Formula, Symmetry, System, Theory, Remark, Result
LaScLu2O6, P3m1, 1 + 1 superlattice, PBEsol0, -, theoretical bandgap energy 5.92 eV
NbHf5, No. 8, -, DFT-PBE, -, "ρ 12.48 g/cc; mean NN distance 3.071 Å; a 11.54 Å; cell length b 3.156 Å; unit-cell edge length c 7.431 Å; ∠(a, c) of the conventional cell 104.3 deg"
Ru4NbTaTi2, No. 123, superlattice period 1 + 1, rSCAN, -, "near-Fermi-level density of states (DOS, window half-width ≈ 0.4 eV) 0.634 states/eV per atom"
Al2SbAs, P-4m2, 1 + 1 superlattice, DFT-PBE, -, electron effective mass 0.11 m₀
Cd2PCl, -, 2D slab, r²SCAN+D3(BJ), doubtful: it includes the strain energy of another functional's geometry, heat of formation -0.40 eV/atom
Hf2CN, No. 129, superlattice period 2 + 2, vdW-DF-cx, -, "near-Fermi-level density of states (DOS, window half-width ≈ 0.4 eV) 0.194 states/eV per atom"
GaInAg2Se4, No. 82, superlattice period 1 + 1, DFT-PBEsol, -, volume 25.8 Å³ per atom
CoO2, -, "sheet, two layers, parallel, O over O", DFT (LDA), -, "near-Fermi-level density of states (DOS, window half-width ≈ 0.2 eV) 0.845 states/eV per atom; spin polarisation of the electronic states near the Fermi level -52.15 %; maximum spin magnetic moment on a single atom 0.644 μ_B"